crystal, case, method, remark, result
the reaction Zn(C2H5)* + RuOF4* → Zn(C2H5)F* + RuOF3* on Ru(0001), -, harmonic transition-state theory on rev-vdW-DF2, this method missed its lab check on barriers; a lower minimum lies just before the saddle, "log10(kf/s⁻¹) at 200 °C, per site at unit coverages 11.9; log10(kf/s⁻¹) at 300 °C, per site at unit coverages 12.2; log10(kf/s⁻¹) at 400 °C, per site at unit coverages 12.4"
Pca2_1 Hf₀.₅Zr₀.₅O₂ (010) slab in vacuum (8 cation layers), "polar axis c, Hf and Zr in alternate planes, bare", HSE06 on r²SCAN+rVV10 geometries, not checked against measurements, surface formation energy (mean of both faces) 1.83 J/m2; energy above the bulk monoclinic (P21/c) polymorph 445.4 meV per cation; parent bulk phase energy with the monoclinic (P21/c) bulk set to zero 66.5 meV per cation; size of the vacuum-level shift from one face to the other 0.00 eV
a single W adatom on monolayer WSe2, -, r²SCAN+rVV10, "this method missed its lab check on metal adatoms; the adatom is metastable, as it's lower once it enters or rearranges the surface", adsorption energy relative to the free atom (negative = bound) -1.177 eV
pre-reaction complex of the gas-phase reaction MoOF₄ + SiH(NH₂)₃ → MoH(O)F₃ + SiF(NH₂)₃, singlet; second reactant: a molecular model of a hydride on nitride; surface modeled: silicon nitride, r²SCAN-D4//ωB97X-D3(BJ), not checked against measurements, "enthalpy minus the summed enthalpies of the isolated reactants, all at 298 K -90.1 kJ mol⁻¹"
uncovered (111) face of CoSi₂ with a terminal silicon–cobalt–silicon trilayer, "surface Si atom (bonded to 3 Co and 2 Si, and to C of the adsorbate; level with the adsorbate-free surface's top heavy atom) beside intact adsorbed hexafluoroacetylacetone (enol), coverage 0.91 per nm²", r²SCAN ΔSCF on r²SCAN+rVV10 geometries, "its lab check passed, but had no case like this", Si 2p3/2 XPS peak position on a Fermi-referenced binding-energy scale calibrated with one measured line 99.31 eV; Si 2p3/2 chemical shift referenced to the substrate's own Si 2p3/2 line -0.08 eV; initial-state term of ΔEB(Si 2p3/2) relative to the substrate line -0.14 eV; final-state (screening) contribution to the Si 2p3/2 binding energy shift from the substrate line 0.06 eV
5-layer stack of BN in Ab Ca Ab Bc Ca stacking, "sites lettered from the bottom, anions in capitals", rev-vdW-DF2, not checked against measurements, computed Eg 4.07 eV
HfI₃* → HfI₂* + I* on Si-terminated HfSi(210) (b < c < a), -, RPBE//rev-vdW-DF2, -, forward activation barrier from the adsorbed reactant 0.45 eV
reactant complex of the gas-phase ligand exchange Ir(EtCp)(chd) + AlH3 → IrH(chd) + AlH2(EtCp), "singlet; chd: 1,3-cyclohexadiene", ωB97X-D3(BJ), -, "entropy difference ΔS vs. free reactants (298 K, 1 bar) -159.6 J/(mol K); d(Ir–Al) of the additional bond between the reactants 2.81 Å; Mayer bond order of the extra iridium–aluminum bond connecting the two reactant fragments 0.32; net charge of the first reactant fragment from Hirshfeld population analysis 0.36 e"
*N₂H₄ + *Cl → *NH₂NH + *HCl on Rh(111), -, optB88-vdW//rev-vdW-DF2, not checked against measurements, reaction energy with each species adsorbed separately 1.09 eV
gas-phase dissociative electron attachment e⁻ + AsCl2(NHtBu) → AsCl2 + NHtBu⁻, -, ωB97M-V//ωB97X-D3(BJ), not checked against measurements, 0 K thermochemical threshold energy 2.08 eV
Hf(NEtMe)4 adsorbed on α-cristobalite SiO2(101) with 4.9 Si-CH3 per nm², "coverage 0.61 per nm², intact", RPBE-D3//r²SCAN+rVV10, not checked against measurements, "E_slab+ads − E_slab − E_ads,free -0.70 eV"
"Si0.5Ge0.5(100)-(2×1), with one H on each dimer atom", "etch step (*Si)2(*SiH)Ge(OH) + H2O(g) → (*Si)(*SiH)Ge(OH)2 + *SiH (H2O breaking the Ge-Si back bond), at the Ge that starts bonded to O at 1.81, Si at 2.40, Si at 2.42 and Si at 2.46 Å, whose 2.42 Å bond breaks, 1.22 nm² cell", transition-state theory on RPBE//r²SCAN+rVV10, r2SCAN+rVV10 missed its lab check on barriers; one random arrangement of the alloy, "base-10 logarithm of the reaction rate in s⁻¹ per unoccupied site, starting from the gaseous reactant at 1 Torr and 25 °C -26.2; base-10 logarithm of the reaction rate in s⁻¹ per unoccupied site, starting from the gaseous reactant at 1 Torr and 250 °C -14.2; base-10 logarithm of the reaction rate in s⁻¹ per unoccupied site, starting from the gaseous reactant at 1 Torr and 600 °C -7.7"